NbO2(ClO2) in P21 by r²SCAN, of the electrons alone, at long wavelengths => refractive index anisotropy (Δn) 0.347, n 2.148
CaI3(SCN) in Pmn21 by r²SCAN, of the electrons alone => refractive index anisotropy (Δn) 1.811, n 2.554
AcBiBr6 in P-6, No. 174 by r²SCAN, of the electrons alone => refractive index anisotropy (Δn) 0.198, n 2.282
WO3 (tungstic oxide) in P4/nmm, No. 129 by r²SCAN, of the electrons alone => refractive index anisotropy (Δn) 0.503, n 2.423; vs experimental value: WO3 (P21/c): size of the birefringence 0.42 (single crystal, 298 K, maximum birefringence, modified Chaulnes method), refractive index 2.3
Ba3AsN in P63/m, No. 176 by r²SCAN, of the electrons alone => refractive index anisotropy (Δn) 0.100, n 2.957
LiSc(CN2)2 in P2/m, No. 10 by r²SCAN, of the electrons alone => refractive index anisotropy (Δn) 0.833, n 2.113
Na2ZnBr4 in I-42m, No. 121 by r²SCAN, of the electrons alone, at long wavelengths => refractive index anisotropy (Δn) 0.031, n 1.601
Tl3InCl4 in P4mm, No. 99 by r²SCAN, of the electrons alone => refractive index anisotropy (Δn) 0.030, n 2.315
LuBi2O4Br in P4/mmm by r²SCAN, of the electrons alone => refractive index anisotropy (Δn) 0.143, n 2.335
YVO4 in I41/amd by r²SCAN, of the electrons alone, at long wavelengths => refractive index anisotropy (Δn) 0.187, n 1.994; vs experimental value: size of the birefringence 0.2268 (single crystal, at 589 nm, positive uniaxial), refractive index 1.98 (zircon type, at 589 nm, synthetic)
SrTlAs in Pnma by r²SCAN, of the electrons alone => refractive index anisotropy (Δn) 0.372, n 3.602
TlAuSe in Cmcm, No. 63 by r²SCAN, of the electrons alone, at long wavelengths => refractive index anisotropy (Δn) 0.367, n 3.160
Mg2Si (dimagnesium silicide) in Fm-3m, No. 225 by HSE06, of the electrons alone, at long wavelengths => refractive index anisotropy (Δn) 0.000, n 3.590; vs experimental value: refractive index 3.65
LiCuF4 in I4/mcm, No. 140 by r²SCAN, of the electrons alone, at long wavelengths => refractive index anisotropy (Δn) 0.142, n 1.754
PdSnS in Pca21, No. 29 by r²SCAN, of the electrons alone, at long wavelengths => refractive index anisotropy (Δn) 0.254, n 4.793
B2 NaCl in Pm-3m by r²SCAN, of the electrons alone, at long wavelengths => refractive index anisotropy (Δn) 0.000, n 1.613; vs experimental value: NaCl (Fm-3m): refractive index 1.53 (yellow light)
CaMg2Bi2 in P63/mmc by r²SCAN, of the electrons alone => refractive index anisotropy (Δn) 0.470, n 3.337
LaCuGeTe3 in Cmcm by r²SCAN, of the electrons alone, at long wavelengths => refractive index anisotropy (Δn) 0.239, n 3.992
TaCN3 in R-3c, No. 167 by HSE06, of the electrons alone, at long wavelengths => refractive index anisotropy (Δn) 0.299, n 3.091
Rb2HgTe2 in Cmc21, No. 36 by r²SCAN, of the electrons alone, at long wavelengths => refractive index anisotropy (Δn) 0.366, n 2.518
A-type yttrium(III) oxide in P-3m1, No. 164 by HSE06, of the electrons alone, at long wavelengths => refractive index anisotropy (Δn) 0.049, n 1.976; vs experimental value: Y2O3 (Ia-3): refractive index 1.87 (at 5000 nm)
Rb2HgS2 in I4/mmm by r²SCAN, of the electrons alone, at long wavelengths => refractive index anisotropy (Δn) 0.337, n 1.764
Rb2PtI4 in P4/mmm by r²SCAN, of the electrons alone, at long wavelengths => refractive index anisotropy (Δn) 0.251, n 1.820
NaP5 in P21/m, No. 11 by r²SCAN, of the electrons alone, at long wavelengths => refractive index anisotropy (Δn) 1.087, n 2.930